Computed values

1,2,4-triazole adsorbed on TiN (100), bare (in-plane cell area 1.16 nm²) was studied in r2SCAN+rVV10, where its minimum N(molecule)–Ti(surface) distance equals 2.24 angstrom, its minimum H(molecule)–N(surface) distance equals 2.14 angstrom and its net Bader charge on the adsorbed molecule equals -0.03 e.